Formula  Symmetry  Functional  Mean interband ε2 from 800 to 2500 nm
ZrPdPt4  C2/m  r2SCAN meta-GGA  56
Ag2Au3  C2/m  r2SCAN meta-GGA  16
ScAl3  P6_3/mmc  r2SCAN meta-GGA  43
Ca5MgZn4  P4/mmm  r2SCAN meta-GGA  12
Ni8RhS8  Fm-3m  r2SCAN meta-GGA  26
MoIr2Al8  Immm  r2SCAN meta-GGA  15
NiAu6Zn2  C2/m  r2SCAN meta-GGA  44
La2PtSi  P2_1/m  r2SCAN meta-GGA  30
HfSiTe  P4/nmm  r2SCAN+rVV10  10
Mg4IrPdSi2  P-6m2  r2SCAN meta-GGA  13
Hf4BC2  Cmcm  r2SCAN meta-GGA  26
TiNbMnFe  P4mm  r2SCAN meta-GGA  39
Hf3ZrN2  C2/m  r2SCAN meta-GGA  18
SmAu2Si2  I4/mmm  r2SCAN meta-GGA  22
Sr3Ir4Zn2  C2/m  r2SCAN meta-GGA  24
SrPd2As2  P4/mmm  r2SCAN meta-GGA  24
Y3Cu2Ga7  R-3m  r2SCAN meta-GGA  28
Hf2ZrSe  Cmcm  r2SCAN meta-GGA  37
Ru3S8  R-3  r2SCAN meta-GGA  6.3
SrIrIn3Ga  Pmma  r2SCAN meta-GGA  14
Pt3Cu8  C2/m  r2SCAN meta-GGA  40
La6SiSb2S3  C2/m  r2SCAN+rVV10  4.7
LaCuGa2  Cmcm  r2SCAN meta-GGA  37
Y2TiRh4P3  P-4m2  r2SCAN meta-GGA  25